First-principles data

compound  case  functional  remark  result
a free-standing (001) film of 6 cation layers cut from polar orthorhombic (Pca21) ZrO2  polar axis c, with 4 H2O taken up on each face and 1 × (H⁺ taken off on the positive face and H⁺ added on the negative face) per 27 Å² cell  LDA on r2SCAN+rVV10 geometries  not checked against measurements; rough, as the bare film leaves this phase  ΔE per cell for H₂O uptake by the bare film (ΔE < 0 is favorable) -12.279 eV
magnesium oxide  F–vacancy defect pair (FO–VMg), lowest-energy structure taken separately for each charge  DFT-r2SCAN  not checked against measurements  P_min (q = -1, EF at VBM), lowest principal value of the elastic dipole tensor Pij (P > 0 for expansion) 0.9 eV; elastic dipole P_mid (intermediate eigenvalue, positive for outward expansion of the crystal), charge -1, EF = VBM 3.1 eV; largest principal value of the elastic dipole tensor in charge state -1 with the Fermi level at the VBM (positive for lattice expansion) 3.1 eV
missing oxygen atom in an amorphous InGaZnO₄ network quenched at 3 K/ps  structure 2, 168 atoms per cell  DFT-r2SCAN  a learned potential made the glass; not checked against measurements; corrected for the glass's own relaxation  activation energy for long-range migration out of the deepest trap site, charge +2 1.47 eV
Si(110) surface with each topmost Si atom capped by one hydrogen atom  reaction Si-H* + AsH3 → Si-AsH2* + H2, 10 Pa gas pressure, 1.25 nm² cell  transition-state theory on HSE06-D3(BJ)//r2SCAN+rVV10  r2SCAN+rVV10 missed its lab check on sticking probabilities  Ea(from adsorbed state, 250 °C) in the Arrhenius rate law 2.01 eV; lg(k/s⁻¹) for the reaction starting from the adsorbed state, 250 °C -7.8; log kb (base 10, backward reaction, s⁻¹) at 250 °C -12.8; log10 of the fraction of impinging molecules that react at 250 °C -20.5
bare (111) surface of Cu₂O  ordered monolayer of the sulfonic acid C4H10O3S (R-SO3H → RSO3* + H*, R = butyl, H* on a surface anion), surface density 3.23 molecules per nm², 1 in each cell  rev-vdW-DF2  this kind of calculation missed its lab check; such tilts were far too large; a non-stoichiometric surface may be more stable; includes a rearrangement of the surface  tail tilt angle θ from the surface normal 62 degrees
individual Fe atom on a free-standing 1H-MoSe₂ membrane with a single-atom Mo vacancy  landing site, 80 atoms in the sheet supercell  HSE06+rVV10 on r2SCAN+rVV10 geometries  -  highest occupied eigenvalue aligned to the electrostatic vacuum potential on the atom's side -5.40 eV; LUMO level, with the atom-side vacuum level as zero -4.56 eV
clean Mo(110)  C atom (bonded to 2 H, C and Ru, and to Mo of the surface) of intact adsorbed RuCpEt(CO)2, 0.89 nm⁻² coverage  RPBE ΔSCF on r2SCAN+rVV10 geometries  not checked against measurements  core-level C 1s binding-energy shift (relative to C bonded to 2 H, C and Ru in gaseous RuCpEt(CO)2, after adding the adsorbate-free surface's work function) -0.88 eV
the reaction Ir(EtCp)(cod)* → Ir(cyclo[CCH2CH2CHCHCH2CH2CH])(EtCp)* + H* on Ir(111) precovered with 0.6 (EtCp) per nm²  1.61 nm² cell, cod: 1,5-cyclooctadiene  rev-vdW-DF2  -  C–H distance in the transition state, breaking bond 1.68 Å; rigid-slab imaginary frequency at the first-order saddle point, given as a positive number 835 cm^-1; q_ads(TS), net Bader charge 0.11 e; zero-point vibrational energy correction to the forward reaction barrier -0.16 eV
4H-SiC(0001), with one H on each top Si atom, after adsorbing 1.0 O per nm²  0.98 nm² cell  r2SCAN+rVV10  on the hexagonally stacked one of this polytype's two terraces; this method missed its lab check on level shifts  shift of the vacuum level from the unmodified surface, relative to the potential deep in the slab -0.10 eV
polar orthorhombic (Pca21) HfO₂ with Al on 3.12% of the cation sites and F on 1.56% of the anion sites  no applied stress, random alloy modelled by one Hf₃₁AlO₆₃F SQS, single-domain, axis convention: 1 the longest axis, 3 parallel to P on the fluorite-referenced branch  r2SCAN+rVV10  not checked against measurements  piezoelectric stress coefficient e33 -1.42 C/m²; piezoelectric stress coefficient e31 -1.84 C/m²; piezoelectric stress coefficient e32 -1.53 C/m²; piezoelectric stress coefficient e15 -0.32 C/m²; piezoelectric stress coefficient e24 0.59 C/m²
gaseous InMe(OAc)  name: (acetato)(methyl)indium  ωB97M-V without VV10//ωB97X-D3(BJ)  not checked against measurements  average static electronic dipole polarizability 13.0 Å³
CH₃CH₂CH₂CH₃* → CH₃CH₂CH₂CH₂* + H* on Rh(211)  -  harmonic transition-state theory on RPBE//rev-vdW-DF2  the reactant is unbound in this method, so this means little  log10 kf(200 °C) in s⁻¹ 5.2; log10 kf(300 °C) in s⁻¹ 6.4; log10 kf(400 °C) in s⁻¹ 7.3
α-cristobalite SiO₂(101) slab with single (Q3) silanols at a coverage of 4.9 nm⁻²  Hf atom (in C6H15HfO3; bonded to 3 O, and to 2 O of the surface) of the adsorbed product of the step O-H* + Hf(OEt)4 → O-Hf(OEt)3* + EtOH, 0.61 nm⁻² coverage  r2SCAN ΔSCF on r2SCAN+rVV10 geometries  not checked against measurements; the product may have lower forms; less sure for a transition metal in a compound  core-level Hf 4f7/2 binding-energy shift (relative to Hf bonded to 4 O in gaseous Hf(OEt)4) 0.36 eV; initial-state part of the Hf 4f7/2 shift (relative to Hf bonded to 4 O in gaseous Hf(OEt)4) 0.93 eV; final-state (screening) part of the Hf 4f7/2 shift (relative to Hf bonded to 4 O in gaseous Hf(OEt)4) -0.57 eV
interstitial carbon close to the interface of SiO₂ with the (11̄00) face of 4H-SiC  5.7 Å into the amorphous SiO2 from interface 1, bonded to 1 O + 1 Si at charge +2, bonded to 1 O + 2 Si at charge -2, Fermi level at the VBM of 4H-SiC, against graphite  DFT-r2SCAN  one site in one model; includes a wider rearrangement of the stack; not checked against measurements  defect formation energy in charge state +2 4.11 eV; defect formation energy in charge state 0 4.08 eV; defect formation energy in charge state -1 7.01 eV
an N vacancy with added H near the interface of pseudomorphic Al0.25Ga0.75N on GaN(0001)  1.6 Å into the GaN from interface 1, the Ga face, (0001), of GaN against Al0.25Ga0.75N  DFT-r2SCAN  one site in one model; the passivant doesn't stay bonded at the defect; not checked against measurements  binding energy (positive if bound) relative to interstitial H 5.3 Å into the GaN (Fermi level at the VBM of GaN) 0.82 eV; binding energy (positive if bound) relative to interstitial H 5.3 Å into the GaN (Fermi level at mid-gap of GaN) 0.82 eV
antiparallel bilayer of PtSe2 on HfSe2 midway between AbC AcB and AbC BaC stacking  stacking notation starts at the bottom, capitals mark anions, common in-plane lattice imposed on the layers  rev-vdW-DF2  not checked against measurements; sensitive to the choice of valence shells  relative energy ΔE (reference: AbC AcB stacking) 24.31 meV per unit cell; vertical separation between the closest atomic planes of neighboring layers 3.142 Å
gas-phase dissociative ionization e⁻ + HfH(vinyl)3 → HfH(vinyl)2 + C2H3⁺ + 2 e⁻  -  r2SCAN-D4//ωB97X-D3(BJ)  not checked against measurements  thermochemical threshold at 0 K 12.31 eV
amorphous In-Ga-Zn oxide (In:Ga:Zn = 2:3:1)  O atom (bonded to 2 In and 1 Ga at 1.84 to 2.10 Å), defect-free, quenched sample 2  LAK on r2SCAN geometries  such values missed their lab check; a learned potential made the glass  ¹⁷O quadrupole coupling constant (C_Q) 4.50 MHz
reaction Hf(Cp)* → Hf* + (Cp)* on Hf/N-terminated HfN(100)  -  r2SCAN+rVV10//rev-vdW-DF2  this method puts whole depositions too far uphill; the program warned about an electronic state  ΔE of reaction with adsorbates at infinite separation 1.10 eV
aqueous conversion of [Nb(O2)2(OH)(H2O)3] (distorted dodecahedral, singlet, ligand bound by 4 O) to [Nb(HO2)(O2)(OH)2(H2O)] (pentagonal bipyramidal, singlet, ligand bound by 3 O and 1 OH, protonated at coordinated O)  balanced by liquid water; ligand, in any protonation state: peroxide  r2SCAN-D4/SMD//B3LYP-D4 with no outer waters  not checked against measurements  standard Gibbs energy change at 25 °C -0.6 kJ mol⁻¹
wz-Al₀.₇₅Sc₀.₂₅N with Si and compensating vacancies on 12.5% and 4.17% of the cation lattice sites, respectively  cell relaxed to zero stress, single Al₂₈Sc₁₂Si₆N₄₈ SQS, all units switched together via the layered hexagonal phase  DFT-r2SCAN  the same calculation in r2SCAN+rVV10 missed its lab check; real films switch at far lower fields  Ec,int from the path's maximum slope, forward direction 21.9 MV/cm; intrinsic coercive field from the maximum slope of the switching path, backward 22.5 MV/cm
hexagonal ZnO (P63mc) in which Nb substitutes for 2.08% of the Zn (dopant concentration 8.8×10²⁰ cm⁻³)  periodic array of neutral dopants, at the undoped r2SCAN lattice, site symmetry m, no spin-orbit coupling  LAK on r2SCAN geometries  not checked against measurements; another form is close in energy, and other methods may prefer it  niobium character of the conduction band edge 0.9 %; conduction band edge spin splitting (minority minus majority) 0.015 eV
the gas-phase reaction AlEt3(NCMe) → AlEt3 + MeCN  NCMe: acetonitrile  CCSD(T)//PBE0-D3(BJ)  -  bond dissociation enthalpy at 298 K 74.3 kJ mol⁻¹
reaction TiBr4(g) + 13/3 Al(CH3)3(g) + 13/2 H2(g) → Al3Ti(s) + 4/3 AlBr3(g) + 13 CH4(g)  -  RPBE//rev-vdW-DF2  this method missed its lab check, putting depositions too far uphill  reaction energy (electronic) -9.81 eV; reaction free energy ΔG(T = 200 °C, pi = 1 bar for each gas) -8.93 eV; reaction free energy ΔG(T = 300 °C, pi = 1 bar for each gas) -8.97 eV; reaction free energy ΔG(T = 400 °C, pi = 1 bar for each gas) -8.97 eV